DFT results

r2SCAN+U gives Cs2PaUO6 (Fm-3m) a volume of 17.1 Å³/atom.
DFT-r2SCAN gives LiRuO2F2 (P-42_1m) a volume of 10.6 Å³/atom.
HSEsol gives RbTaCl6 (C2/c) a volume of 28.0 Å³/atom.
DFT-r2SCAN gives LaCu2O4 (C2/c) a volume of 12.0 Å³/atom.